Calculated properties

When the gas-phase dissociative ionization e⁻ + ZnMe(dmp) → Zn(dmp)⁺ + CH3 + 2 e⁻ (dmp: 3-dimethylaminopropyl) is calculated with ωB97M-V//ωB97X-D3(BJ) (remark: not checked against measurements), the thermodynamic threshold energy at 0 K is 8.86 eV.
When the gas-phase DEA reaction SiFBr3 + e⁻ → SiBr3⁻ + F is calculated with ωB97M-V//ωB97X-D3(BJ) (remark: not checked against measurements), the thermodynamic threshold energy at 0 K is 3.22 eV.
When the gas-phase DEA reaction SnCl3(OSiH3) + e⁻ → SnCl2(OSiH3)⁻ + Cl is calculated with r2SCAN-D4//ωB97X-D3(BJ) (remark: not checked against measurements), the thermodynamic threshold energy at 0 K is -0.44 eV.
We ran B2GP-PLYP-D3(BJ)//ωB97X-D3(BJ) on the gas-phase dissociative electron attachment e⁻ + InMe(PH3) → In(PH3)⁻ + CH3 (remark: not checked against measurements) and found that its thermodynamic threshold energy at 0 K is 1.93 eV.
We ran CCSD(T)//ωB97X-D3(BJ) on the gas-phase dissociative electron attachment e⁻ + SiH2(OH)2 → SiH2(OH) + OH⁻ (remark: not checked against measurements) and found that its thermodynamic threshold energy at 0 K is 3.85 eV.
When the gas-phase dissociative ionization e⁻ + Ir(Me-amd)(C2H4) → Ir(Me-amd)⁺ + C2H4 + 2 e⁻ (Me-amd: N,N'-dimethylacetamidinato) is calculated with PBE0-D3(BJ)//ωB97X-D3(BJ) (remark: not checked against measurements), the thermodynamic threshold energy at 0 K is 8.66 eV.
When the formation of the CFBr2⁺/H⁻ ion pair in electron collisions with free CHFBr2 molecules is calculated with CCSD(T)//ωB97X-D3(BJ) (remark: not checked against measurements), the thermodynamic threshold energy at 0 K is 11.40 eV.
We ran r2SCAN-D4//ωB97X-D3(BJ) on the fragmentation of an isolated Mo(C2H4)(CO) molecule into Mo(C2H4)⁻ and CO upon electron attachment (remark: not checked against measurements; a ground state's spin is unsure) and found that its thermodynamic threshold energy at 0 K is 1.05 eV.